Calculated properties

compound & space group & theory & remark & net moment [μB per atom] \\
\hline
ordered In$_{0.5}$Al$_{0.5}$Sb & Pmc2$_1$ & r2SCAN+rVV10 & - & 0.00 \\
Ni$_6$SnW & P-3m1 & r²SCAN & - & 0.00 \\
BaGe$_{12}$Pd$_4$ & Im-3 & r²SCAN & - & 0.00 \\
Ge$_4$Na$_3$Pd$_4$ & I-43m & r²SCAN & - & 0.00 \\
ordered OsGe$_{0.25}$Si$_{0.75}$ & P2$_1$ & r²SCAN & - & 0.00 \\
BrI$_4$Pb$_2$Rb & I4/mcm & vdW-DF3-opt2 & - & 0.00 \\
Zn2Ga2S5 & P1 & r²SCAN & - & 0.00 \\
ordered Hg$_{0.25}$Zn$_{0.75}$P$_2$ & Pc & r²SCAN & - & 0.00 \\
GeSiW & I4mm & r²SCAN & - & 0.00 \\
Al$_2$Bi$_8$CrO$_{36}$Si$_9$ & Pm & r²SCAN & - & 0.00 \\
Al$_{20}$BaTi$_2$ & Fd-3m & r²SCAN & - & 0.00 \\
TiNi2Pt & P4/mmm & r²SCAN & - & 0.00 \\
TeV$_7$ & Pm-3 & r²SCAN & - & 0.06 \\
Cu$_4$O$_{24}$RuUV$_6$ & P2$_1$/c & r2SCAN+U+rVV10 & - & 0.00 \\
Mn8Co13Sb8 & F-43m & r²SCAN & - & 1.44 \\
Hf$_3$Li$_5$N$_6$ & P31m & r²SCAN & - & 0.00 \\
BiMg$_5$Pd$_5$Rh & P4/nmm & r²SCAN & - & 0.00 \\
Li$_3$Ni$_2$ & R-3m & r²SCAN & the magnetic order is undecided & 0.11 \\
InGaSbAs & P3m1 & r2SCAN+rVV10 & - & 0.00 \\
PtRhSe2Cl2 & #11 & rev-vdW-DF2 & - & 0.00 \\
gallium monotelluride & R3m & r²SCAN & - & 0.00 \\
Sc2Hf5Ti2N10 & P-1 & r²SCAN & - & 0.00 \\
F$_7$PbSb & P2$_1$/c & r²SCAN & - & 0.00 \\
AgKS$_2$SeZr & P2$_1$/m & r²SCAN & - & 0.00 \\
yttrium oxytelluride & Pnma & r²SCAN & - & 0.00 \\
NaSrWReO8 & I-4 & r²SCAN & - & 0.00 \\
mercuric molybdate & P2/c & r2SCAN+U & - & 0.00 \\
Ag$_2$F$_6$SSc$_2$ & Fd-3m & r²SCAN & - & 0.00 \\
Cu3S2 & R32 & r²SCAN & - & 0.17 \\
OPb$_3$Zr$_5$ & P6$_3$/mcm & GGA-PBEsol & - & 0.00 \\
Mo2CoAs3 & Pnma & r²SCAN & - & 0.00 \\
KMoO3(OH) & P21/c & r²SCAN & - & 0.00 \\